Relaxed structures from a DFT study of Ni on Mg's site in MgZnO2 (Pmc21)

They can include metastable forms and reference structures, such as a clean host or a free molecule. Learned potentials proposed many of the starting structures, and made any amorphous part.

A periodic cell (Mg15NiO32Zn16, charge +1, net moment 3 μB), relaxed in DD-RSH-CAM:
64
Lattice="-6.5291 5.614 5.1527 -6.5291 5.614 -5.1527 -6.5291 -5.614 5.1527" pbc="T T T"
Mg -9.79 4.67 -2.574
Mg -6.526 4.678 -2.561
O -8.152 3.766 -2.002
O -4.9 3.765 -2.003
O -9.784 6.541 -1.977
Mg -9.786 0.935 -0.009
Mg -3.266 0.933 -0.009
Mg -6.525 0.958 0.005
Zn -11.438 3.772 -0.012
Zn -8.156 3.75 -0.005
Zn -4.897 3.75 -0.006
Mg -9.795 6.562 0.001
Zn -11.387 9.355 -0.015
O -11.519 1.804 0.55
O -8.175 1.864 0.581
O -4.876 1.864 0.581
O -13.055 4.699 0.611
O -9.804 4.683 0.598
O -6.526 4.706 0.621
O -11.427 7.489 0.584
O -13.055 10.413 0.575
Mg -9.791 -0.944 2.578
Mg -6.526 -0.94 2.566
Zn -14.682 1.866 2.611
Zn -11.428 1.866 2.611
Zn -8.156 1.871 2.574
Zn -4.896 1.871 2.574
Mg -6.526 4.648 2.582
Mg -13.055 4.672 2.585
Mg -9.794 4.665 2.57
Zn -14.681 7.486 2.581
Zn -11.429 7.486 2.581
O -8.155 -1.858 3.162
O -4.898 -1.858 3.163
O -13.055 0.922 3.182
O -9.797 0.927 3.176
O -6.526 0.923 3.18
O -14.688 3.748 3.151
O -11.423 3.747 3.151
O -8.159 3.763 3.163
O -4.893 3.764 3.163
O -16.321 6.532 3.182
O -13.055 6.537 3.187
O -9.789 6.533 3.181
Ni -6.527 -4.673 5.143
Zn -8.143 -1.841 5.14
Mg -13.055 0.947 5.147
Zn -8.194 3.742 5.138
Mg -9.786 0.947 5.154
Mg -6.526 0.957 5.15
Zn -14.681 3.745 5.151
Zn -11.43 3.745 5.151
O -8.065 -3.808 5.703
O -14.682 1.85 5.749
O -11.428 1.85 5.749
O -8.154 1.876 5.736
O -9.777 -0.932 5.751
O -16.316 4.696 5.76
O -13.055 4.698 5.752
O -9.795 4.696 5.761
Mg -9.787 -0.949 7.722
Zn -14.718 1.887 7.724
Zn -11.391 1.887 7.724
O -13.055 0.922 8.441

A periodic cell (Mg15NiO32Zn16, net moment 2 μB), relaxed in DD-RSH-CAM:
64
Lattice="-6.5291 5.614 5.1527 -6.5291 5.614 -5.1527 -6.5291 -5.614 5.1527" pbc="T T T"
Mg -6.527 4.675 -2.576
O -8.158 3.762 -1.992
O -4.896 3.762 -1.993
O -9.796 6.532 -1.968
Mg -9.773 0.942 -0.007
Mg -3.275 0.939 -0.009
Ni -13.052 0.972 0.026
Mg -6.524 0.95 -0.005
Zn -8.156 3.747 0.003
Zn -4.896 3.746 0.002
Zn -11.412 3.757 -0.004
Mg -9.792 6.57 0.001
Zn -11.423 9.367 -0.004
O -11.369 1.876 0.592
O -8.15 1.857 0.582
O -4.897 1.857 0.581
O -13.055 4.689 0.603
O -9.784 4.705 0.605
O -6.526 4.699 0.61
O -11.427 7.476 0.582
O -13.059 10.303 0.608
Mg -9.791 -0.946 2.574
Mg -6.527 -0.947 2.574
Mg -3.262 -0.946 2.574
Zn -14.698 1.869 2.58
Zn -11.41 1.872 2.585
Zn -8.155 1.869 2.575
Zn -4.896 1.87 2.574
Mg -13.055 4.665 2.574
Mg -9.79 4.667 2.573
Mg -6.527 4.673 2.584
Zn -14.686 7.49 2.573
Zn -11.425 7.489 2.573
O -8.159 -1.857 3.158
O -4.894 -1.857 3.158
O -13.054 0.931 3.175
O -9.784 0.918 3.187
O -6.526 0.918 3.182
O -14.688 3.758 3.159
O -11.423 3.76 3.161
O -8.159 3.758 3.157
O -4.895 3.759 3.157
O -16.314 6.533 3.178
O -13.056 6.533 3.177
O -9.798 6.533 3.177
Zn -8.167 -1.862 5.148
Zn -8.162 3.753 5.148
Mg -13.056 0.949 5.151
Mg -6.527 0.947 5.151
Mg -9.788 0.952 5.155
Zn -14.686 3.743 5.153
Zn -11.426 3.742 5.154
O -8.202 -3.748 5.739
O -14.686 1.857 5.736
O -11.424 1.856 5.737
O -8.156 1.862 5.735
O -9.796 -0.913 5.758
O -16.316 4.694 5.757
O -13.056 4.698 5.756
O -9.797 4.693 5.757
Mg -9.792 -0.948 7.727
Zn -14.691 1.867 7.733
Zn -11.421 1.867 7.733
O -13.057 0.927 8.336

A periodic cell (Mg15NiO32Zn16, charge -1, net moment 1 μB), relaxed in DD-RSH-CAM with forces of up to 0.17 eV/Å left:
64
Lattice="-6.5291 5.614 5.1527 -6.5291 5.614 -5.1527 -6.5291 -5.614 5.1527" pbc="T T T"
Mg -9.782 4.673 -2.573
Mg -6.517 4.693 -2.568
O -8.148 3.767 -1.993
O -4.887 3.767 -1.994
O -9.779 6.536 -1.969
Mg -9.786 0.956 0.01
Mg -6.514 0.953 0.008
Mg -3.243 0.953 0.007
Zn -11.415 3.754 0.015
Zn -8.153 3.752 -0.002
Zn -4.88 3.752 -0.002
Mg -13.046 6.573 0.001
Mg -9.786 6.571 -0.004
Zn -11.416 9.372 0.009
O -11.413 1.868 0.616
O -8.15 1.862 0.585
O -4.879 1.862 0.585
O -13.046 4.711 0.612
O -9.78 4.71 0.612
O -6.517 4.691 0.603
O -11.415 7.479 0.587
O -13.049 10.319 0.624
Mg -9.783 -0.939 2.579
Mg -6.517 -0.942 2.583
Zn -14.661 1.867 2.592
Zn -11.43 1.868 2.602
Zn -8.153 1.871 2.58
Zn -4.88 1.871 2.579
Mg -16.314 4.673 2.581
Mg -13.046 4.673 2.58
Mg -9.78 4.674 2.581
Mg -6.518 4.655 2.565
Zn -14.675 7.49 2.582
Zn -11.42 7.49 2.582
O -4.885 -1.85 3.17
O -8.152 -1.849 3.167
O -13.047 0.923 3.231
O -9.783 0.922 3.187
O -6.517 0.923 3.186
O -14.679 3.766 3.158
O -11.414 3.767 3.161
O -8.149 3.76 3.163
O -4.886 3.761 3.165
O -16.31 6.538 3.193
O -13.048 6.536 3.192
O -9.785 6.539 3.189
Ni -6.51 -4.661 5.085
Zn -14.68 3.76 5.15
Zn -8.145 -1.865 5.165
Mg -13.046 0.955 5.182
Mg -9.778 0.954 5.151
Zn -11.413 3.761 5.152
Zn -8.15 3.758 5.16
O -14.69 1.873 5.728
O -11.402 1.872 5.729
O -8.149 1.865 5.739
O -8.141 -3.753 5.758
O -9.779 -0.908 5.765
O -16.312 4.707 5.765
O -13.047 4.703 5.768
O -9.782 4.705 5.766
Zn -14.702 1.886 7.715
Zn -11.392 1.886 7.714
O -13.049 0.925 8.235

A periodic cell (Mg15NiO32Zn16, charge -2), relaxed in DD-RSH-CAM:
64
Lattice="-6.5291 5.614 5.1527 -6.5291 5.614 -5.1527 -6.5291 -5.614 5.1527" pbc="T T T"
Mg -9.762 4.695 -2.593
Mg -6.513 4.727 -2.464
O -8.16 3.752 -1.97
O -4.856 3.759 -1.976
O -9.786 6.548 -1.96
Mg -6.502 0.948 -0.023
Mg -3.232 0.915 -0.014
Mg -9.792 0.963 -0.002
Zn -11.412 3.742 0.022
Zn -8.168 3.724 0.013
Zn -4.844 3.732 0.004
Mg -9.78 6.575 -0.008
Zn -11.358 9.382 -0.024
O -8.121 1.83 0.567
O -4.872 1.836 0.567
O -6.505 4.576 0.589
O -9.757 4.735 0.609
O -13.032 4.776 0.582
O -11.4 7.484 0.567
O -11.228 1.979 0.681
O -12.939 10.153 0.713
Mg -13.046 4.683 2.541
Mg -9.778 -0.934 2.555
Mg -6.497 -0.935 2.559
Zn -14.601 1.817 2.617
Zn -11.456 1.85 2.586
Zn -8.16 1.866 2.55
Zn -4.86 1.871 2.55
Mg -6.519 4.648 2.574
Mg -16.29 4.676 2.553
Mg -9.788 4.669 2.568
Zn -14.673 7.509 2.551
Zn -11.417 7.507 2.553
O -8.138 -1.818 3.136
O -8.162 3.739 3.144
O -14.663 3.765 3.138
O -11.433 3.79 3.142
O -4.857 3.758 3.135
O -4.87 -1.82 3.174
O -9.755 0.908 3.182
O -6.505 0.935 3.161
O -16.282 6.535 3.175
O -13.047 6.547 3.162
O -9.812 6.542 3.162
O -12.994 0.942 3.436
Zn -8.111 -1.805 5.123
Mg -9.76 0.984 5.127
Mg -6.508 1.012 5.125
Zn -11.457 3.732 5.116
Zn -14.672 3.753 5.125
Zn -8.163 3.85 5.165
Mg -13.031 0.943 5.472
Ni -7.174 -5.052 5.651
O -9.767 -0.872 5.747
O -14.748 1.914 5.722
O -11.327 1.902 5.725
O -8.139 1.905 5.715
O -16.276 4.713 5.746
O -13.064 4.711 5.749
O -8.267 -3.595 5.752
O -9.895 4.672 5.762
O -13.026 0.935 7.696
Zn -11.378 1.906 7.741
Zn -14.69 1.881 7.755

A periodic cell (Mg15NiO32Zn16, charge -2), relaxed in DD-RSH-CAM with forces of up to 0.13 eV/Å left:
64
Lattice="-6.5291 5.614 5.1527 -6.5291 5.614 -5.1527 -6.5291 -5.614 5.1527" pbc="T T T"
Mg -9.775 4.677 -2.583
Mg -6.519 4.702 -2.515
O -8.163 3.752 -1.998
O -4.871 3.758 -1.997
O -9.791 6.528 -1.972
Mg -9.793 0.945 -0.001
Mg -6.522 0.948 -0.007
Mg -3.259 0.957 -0.003
Zn -11.412 3.74 0.01
Zn -8.167 3.728 -0.011
Zn -4.87 3.733 -0.011
Mg -9.79 6.565 -0.017
Zn -11.418 9.373 0.003
Ni -13.08 0.978 0.378
O -8.15 1.838 0.575
O -4.897 1.844 0.573
O -6.52 4.604 0.569
O -13.044 4.714 0.602
O -9.774 4.713 0.607
O -11.415 7.464 0.57
O -11.302 1.916 0.657
O -13.033 10.21 0.679
Mg -6.517 4.643 2.546
Mg -6.513 -0.951 2.579
Mg -9.781 -0.939 2.568
Zn -14.648 1.862 2.63
Zn -11.445 1.861 2.631
Zn -8.156 1.867 2.565
Zn -4.877 1.868 2.561
Mg -16.314 4.676 2.57
Mg -13.045 4.68 2.565
Mg -9.772 4.678 2.57
Zn -14.676 7.485 2.561
Zn -11.416 7.492 2.558
O -11.413 3.787 3.149
O -8.154 -1.836 3.16
O -4.872 -1.838 3.163
O -9.773 0.913 3.183
O -6.516 0.918 3.174
O -14.673 3.786 3.152
O -8.151 3.753 3.162
O -4.88 3.753 3.154
O -16.303 6.538 3.185
O -13.044 6.54 3.18
O -9.792 6.541 3.186
O -13.047 0.926 3.355
Mg -9.768 0.96 5.138
Mg -6.513 0.956 5.139
Zn -14.68 3.769 5.137
Zn -11.397 3.776 5.136
Zn -8.158 -1.843 5.155
Zn -8.126 3.758 5.163
Mg -13.046 0.953 5.406
O -14.752 1.912 5.698
O -11.34 1.916 5.698
O -8.139 1.851 5.726
O -8.288 -3.662 5.804
O -9.799 -0.887 5.762
O -16.311 4.705 5.76
O -13.039 4.706 5.765
O -9.763 4.714 5.759
O -13.048 0.926 7.749
Zn -14.701 1.891 7.716
Zn -11.394 1.889 7.719

A periodic cell (Mg15NiO32Zn16, charge +2, net moment 4 μB), relaxed in DD-RSH-CAM with forces of up to 0.18 eV/Å left:
64
Lattice="-6.5291 5.614 5.1527 -6.5291 5.614 -5.1527 -6.5291 -5.614 5.1527" pbc="T T T"
Mg -6.526 4.691 -2.595
O -8.143 3.764 -2.015
O -4.91 3.764 -2.015
O -9.782 6.544 -1.981
Zn -8.337 3.612 -0.105
Zn -4.716 3.611 -0.105
Mg -9.805 0.914 -0.01
Mg -6.526 0.934 0.004
Mg -3.247 0.914 -0.009
Ni -13.055 0.967 0.008
Zn -11.454 3.779 -0.008
Mg -9.789 6.563 -0.008
Zn -11.378 9.34 -0.003
O -13.055 10.418 0.546
O -11.511 1.817 0.554
O -8.177 1.841 0.584
O -4.875 1.841 0.585
O -13.055 4.703 0.615
O -9.768 4.678 0.598
O -11.425 7.477 0.574
O -6.526 4.792 0.701
Mg -9.784 -0.932 2.569
Mg -6.526 -0.943 2.57
Mg -3.268 -0.932 2.569
Zn -14.692 1.88 2.604
Zn -11.418 1.88 2.604
Zn -8.155 1.867 2.589
Zn -4.897 1.867 2.589
Mg -16.318 4.668 2.578
Mg -13.055 4.668 2.586
Mg -9.793 4.668 2.578
Zn -14.674 7.458 2.555
Zn -11.437 7.458 2.555
Mg -6.526 4.674 2.761
O -8.163 -1.849 3.175
O -4.889 -1.849 3.175
O -13.055 0.928 3.175
O -9.799 0.93 3.172
O -6.526 0.924 3.172
O -14.691 3.754 3.155
O -11.419 3.754 3.155
O -8.162 3.763 3.167
O -4.89 3.763 3.167
O -16.317 6.536 3.184
O -13.055 6.534 3.193
O -9.793 6.536 3.184
Zn -8.127 -1.835 5.145
Mg -9.792 0.949 5.144
Mg -6.526 0.952 5.14
Mg -13.055 1.095 5.105
Zn -8.203 3.726 5.15
Zn -14.689 3.76 5.151
Zn -11.421 3.76 5.151
O -8.07 -3.797 5.707
O -8.157 1.862 5.727
O -9.813 -0.936 5.75
O -14.691 1.861 5.756
O -11.419 1.861 5.756
O -16.322 4.692 5.763
O -13.055 4.686 5.755
O -9.788 4.692 5.763
Zn -14.728 1.9 7.734
Zn -11.382 1.9 7.734
O -13.055 0.953 8.46

A periodic cell (Mg15NiO32Zn16, charge +4, net moment 6 μB), relaxed in DD-RSH-CAM with forces of up to 0.20 eV/Å left:
64
Lattice="-6.5291 5.614 5.1527 -6.5291 5.614 -5.1527 -6.5291 -5.614 5.1527" pbc="T T T"
Mg -6.639 4.74 -2.63
O -4.897 3.764 -2.275
O -8.16 3.768 -2.01
O -9.771 6.527 -1.962
Mg -6.54 1.099 -0.069
Zn -11.428 9.375 -0.062
Mg -9.795 0.945 -0.047
Mg -3.259 0.937 -0.009
Zn -11.425 3.746 0.02
Zn -8.178 3.786 -0.038
Mg -9.798 6.519 0.013
Mg -13.061 6.571 0.19
Zn -4.898 3.779 0.414
O -13.057 10.419 0.542
O -11.509 1.787 0.554
O -8.185 1.881 0.591
O -4.881 1.874 0.586
O -13.053 4.676 0.621
O -9.805 4.667 0.619
O -6.539 4.704 0.624
O -11.407 7.518 0.58
Mg -9.68 -0.881 2.528
Zn -8.462 2.077 2.468
Zn -11.408 7.364 2.542
Mg -3.277 -0.96 2.587
Zn -14.672 1.851 2.579
Zn -11.479 1.851 2.577
Zn -4.757 1.918 2.569
Mg -13.053 4.644 2.59
Mg -16.27 4.71 2.576
Mg -9.811 4.71 2.569
Mg -6.565 4.697 2.606
Zn -14.705 7.507 2.564
Mg -6.504 -1.077 2.675
O -11.411 3.732 3.147
O -4.887 3.792 3.09
O -13.062 6.536 3.145
O -8.158 -1.864 3.17
O -4.875 -1.888 3.191
O -13.066 0.918 3.186
O -9.804 0.936 3.177
O -14.684 3.733 3.154
O -8.18 3.797 3.184
O -16.307 6.543 3.17
O -9.789 6.546 3.195
O -6.294 0.823 3.313
Zn -14.915 3.565 5.047
Ni -6.525 -4.652 5.125
Mg -13.056 0.946 5.143
Zn -11.217 3.589 5.06
Zn -8.133 -1.873 5.158
Mg -9.772 0.926 5.161
Zn -8.181 3.753 5.158
O -8.068 -3.818 5.706
O -9.767 -0.941 5.746
O -8.166 1.889 5.723
O -16.307 4.697 5.73
O -14.688 1.824 5.764
O -11.421 1.82 5.752
O -9.82 4.7 5.767
O -13.02 4.839 5.846
Zn -14.716 1.874 7.738
Zn -11.384 1.866 7.73
O -13.058 0.943 8.433

A periodic cell (Mg15NiO32Zn16, charge +2), relaxed in DD-RSH-CAM with forces of up to 0.23 eV/Å left:
64
Lattice="-6.5291 5.614 5.1527 -6.5291 5.614 -5.1527 -6.5291 -5.614 5.1527" pbc="T T T"
Mg -9.793 4.686 -2.574
Mg -6.529 4.7 -2.55
O -8.146 3.787 -2.01
O -4.912 3.787 -2.01
O -9.791 6.551 -1.97
Mg -9.732 0.913 -0.04
Mg -3.328 0.915 -0.04
Mg -6.53 0.966 -0.004
Zn -11.432 3.808 -0.034
Zn -8.15 3.759 -0.002
Zn -4.909 3.759 -0.001
Mg -9.804 6.569 0.011
Zn -11.334 9.354 -0.041
Ni -13.06 1.026 0.078
O -11.481 1.746 0.487
O -13.057 10.546 0.506
O -8.168 1.877 0.58
O -4.893 1.877 0.58
O -13.059 4.684 0.602
O -9.808 4.685 0.585
O -11.439 7.513 0.582
O -6.53 4.733 0.651
Mg -6.53 -0.922 2.547
Mg -9.807 4.66 2.549
Mg -9.795 -0.928 2.578
Zn -14.711 1.873 2.636
Zn -11.407 1.873 2.637
Zn -8.155 1.876 2.567
Zn -4.904 1.876 2.568
Mg -6.529 4.632 2.615
Mg -13.059 4.678 2.58
Zn -14.666 7.504 2.578
Zn -11.451 7.504 2.578
O -14.687 3.742 3.146
O -11.43 3.741 3.146
O -8.155 -1.845 3.16
O -4.905 -1.846 3.16
O -13.059 0.947 3.156
O -9.797 0.937 3.183
O -6.53 0.932 3.179
O -8.169 3.775 3.162
O -4.889 3.775 3.162
O -16.304 6.525 3.16
O -13.058 6.54 3.178
O -9.813 6.526 3.16
Zn -8.156 -1.806 5.119
Mg -13.058 0.956 5.143
Mg -6.529 0.964 5.146
Zn -8.254 3.74 5.111
Mg -9.784 0.956 5.165
Zn -14.671 3.742 5.152
Zn -11.446 3.743 5.152
O -8.111 -3.864 5.641
O -9.78 -0.928 5.737
O -8.148 1.9 5.735
O -13.058 4.703 5.737
O -14.678 1.847 5.776
O -11.439 1.848 5.776
O -16.304 4.696 5.761
O -9.813 4.697 5.761
Mg -9.781 -0.954 7.701
Zn -14.797 1.928 7.733
Zn -11.321 1.927 7.734
O -13.058 0.949 8.647

A periodic cell (Mg15NiO32Zn16, charge +2, net moment 4 μB), relaxed in DD-RSH-CAM with forces of up to 0.18 eV/Å left:
64
Lattice="-6.5291 5.614 5.1527 -6.5291 5.614 -5.1527 -6.5291 -5.614 5.1527" pbc="T T T"
Mg -9.78 4.708 -2.58
Mg -6.529 4.655 -2.521
O -8.172 3.761 -2
O -4.887 3.761 -2
O -9.783 6.559 -1.981
Mg -9.788 0.942 -0.001
Mg -3.271 0.942 -0.001
Mg -6.529 0.966 0.009
Zn -8.173 3.749 -0.012
Zn -4.887 3.749 -0.012
Zn -11.441 3.793 -0.002
Mg -9.809 6.559 -0.019
Zn -11.38 9.345 -0.007
Ni -13.058 0.919 0.178
O -11.518 1.814 0.557
O -8.179 1.871 0.58
O -4.88 1.871 0.58
O -13.059 4.71 0.6
O -9.805 4.693 0.594
O -6.53 4.712 0.6
O -11.424 7.485 0.595
O -13.059 10.394 0.623
Mg -6.53 4.526 2.531
Mg -9.809 -0.906 2.573
Mg -6.53 -0.912 2.563
Zn -14.693 1.893 2.632
Zn -11.424 1.893 2.633
Zn -8.165 1.869 2.569
Zn -4.894 1.869 2.569
Mg -13.059 4.679 2.571
Mg -9.792 4.668 2.559
Zn -14.662 7.489 2.582
Zn -11.456 7.489 2.582
O -14.694 3.77 3.143
O -11.424 3.77 3.143
O -8.163 -1.828 3.166
O -4.896 -1.828 3.166
O -13.059 0.926 3.154
O -9.805 0.946 3.172
O -6.529 0.943 3.176
O -8.169 3.765 3.172
O -4.89 3.765 3.172
O -16.35 6.541 3.183
O -13.059 6.535 3.19
O -9.767 6.541 3.183
Mg -9.78 0.945 5.134
Mg -13.059 0.953 5.127
Mg -6.529 0.971 5.143
Zn -8.208 3.731 5.146
Zn -14.679 3.785 5.124
Zn -11.438 3.785 5.125
Zn -8.148 -1.821 5.15
O -8.07 -3.8 5.709
O -9.783 -0.921 5.747
O -14.687 1.867 5.718
O -11.43 1.867 5.718
O -8.164 1.871 5.747
O -16.32 4.703 5.758
O -13.059 4.705 5.754
O -9.797 4.703 5.758
Zn -14.914 2.034 7.615
Zn -11.205 2.034 7.615
Mg -9.796 -0.945 7.712
O -13.057 0.83 8.534

A periodic cell (Mg15NiO32Zn16, charge +4, net moment 2 μB), relaxed in HSE06:
64
Lattice="-6.5291 5.614 5.1527 -6.5291 5.614 -5.1527 -6.5291 -5.614 5.1527" pbc="T T T"
Mg -6.596 4.7 -2.598
Mg -9.807 4.641 -2.547
O -4.892 3.745 -2.063
O -8.161 3.759 -1.998
O -9.817 6.551 -1.969
Zn -11.392 9.386 -0.05
Mg -3.248 0.946 -0.022
Mg -9.79 0.964 -0.026
Mg -6.541 0.97 -0.011
Zn -8.177 3.743 -0.015
Zn -11.441 3.766 -0.005
Mg -9.795 6.566 0.041
Mg -13.063 6.587 0.059
Zn -4.902 3.738 0.174
O -13.059 10.404 0.548
O -11.51 1.811 0.569
O -8.17 1.868 0.606
O -4.881 1.858 0.583
O -13.055 4.705 0.607
O -9.807 4.68 0.591
O -6.518 4.689 0.583
O -11.427 7.55 0.632
Mg -6.509 -0.989 2.588
Mg -9.71 -0.919 2.573
Zn -14.673 1.878 2.598
Zn -11.438 1.881 2.591
Zn -8.17 1.917 2.558
Zn -4.87 1.894 2.561
Mg -13.058 4.652 2.578
Mg -9.798 4.651 2.56
Mg -6.541 4.669 2.584
Zn -11.428 7.385 2.584
Zn -14.692 7.494 2.582
O -4.894 3.754 3.132
O -8.14 -1.87 3.168
O -4.898 -1.878 3.178
O -13.055 0.927 3.178
O -9.772 0.948 3.172
O -6.507 0.936 3.183
O -14.696 3.73 3.164
O -11.424 3.732 3.173
O -8.157 3.759 3.176
O -16.319 6.531 3.164
O -13.062 6.533 3.174
O -9.784 6.533 3.169
Ni -6.523 -4.646 5.13
Zn -8.116 -1.859 5.136
Zn -14.698 3.713 5.132
Zn -11.416 3.708 5.138
Zn -8.194 3.738 5.136
Mg -13.056 0.955 5.152
Mg -9.783 0.963 5.171
O -8.072 -3.805 5.726
O -9.788 -0.952 5.699
O -8.162 1.9 5.745
O -13.049 4.676 5.741
O -14.678 1.866 5.753
O -11.432 1.862 5.754
O -16.299 4.696 5.752
O -9.822 4.691 5.761
Mg -9.771 -0.941 7.711
Zn -14.709 1.887 7.722
Zn -11.389 1.884 7.727
O -13.056 0.933 8.424

A periodic cell (Mg15NiO32Zn16, charge +2, net moment 4 μB), relaxed in HSE06 with forces of up to 0.22 eV/Å left:
64
Lattice="-6.5291 5.614 5.1527 -6.5291 5.614 -5.1527 -6.5291 -5.614 5.1527" pbc="T T T"
Mg -9.792 4.663 -2.569
Mg -6.526 4.674 -2.565
O -8.152 3.752 -2
O -4.901 3.752 -2
O -9.782 6.542 -1.984
Mg -9.79 0.949 -0.002
Mg -3.262 0.949 -0.002
Mg -6.526 0.976 0.013
Zn -8.155 3.749 -0.009
Zn -4.898 3.749 -0.009
Zn -11.445 3.771 -0.014
Mg -9.796 6.568 0
Zn -11.382 9.349 -0.017
O -11.515 1.816 0.554
O -8.176 1.873 0.588
O -4.876 1.873 0.588
O -13.055 4.7 0.609
O -9.806 4.677 0.587
O -6.526 4.702 0.615
O -11.423 7.504 0.598
O -13.055 10.41 0.561
Mg -9.789 -0.951 2.584
Mg -6.526 -0.942 2.565
Zn -14.681 1.866 2.612
Zn -11.429 1.866 2.612
Zn -8.157 1.873 2.573
Zn -4.894 1.873 2.573
Mg -9.792 4.65 2.565
Mg -6.526 4.638 2.585
Mg -13.055 4.652 2.585
Zn -14.666 7.483 2.588
Zn -11.444 7.483 2.588
O -8.151 -1.87 3.168
O -4.901 -1.869 3.168
O -13.055 0.922 3.179
O -9.799 0.928 3.169
O -6.526 0.927 3.177
O -14.689 3.739 3.159
O -11.422 3.739 3.159
O -8.16 3.757 3.173
O -4.892 3.757 3.173
O -16.32 6.538 3.17
O -13.054 6.536 3.183
O -9.79 6.538 3.17
Ni -6.526 -4.663 5.144
Zn -8.136 -1.843 5.138
Mg -13.055 0.952 5.148
Zn -14.684 3.74 5.148
Zn -11.427 3.74 5.148
Zn -8.2 3.735 5.136
Mg -9.785 0.954 5.153
Mg -6.526 0.969 5.151
O -8.066 -3.798 5.707
O -9.776 -0.938 5.739
O -13.056 4.697 5.739
O -14.682 1.862 5.759
O -11.428 1.861 5.759
O -8.157 1.89 5.751
O -16.313 4.696 5.755
O -9.798 4.696 5.755
Mg -9.789 -0.964 7.717
Zn -14.717 1.892 7.722
Zn -11.393 1.892 7.722
O -13.055 0.931 8.426
